When BaO (Fm-3m) is measured, the formation enthalpy is -133.4 kcal/mol (heat of oxidation per mole of metal). Calculations on BaO [P6_3/mmc, hexagonal] with r²SCAN yield a formation energy of -2.7 eV per atom.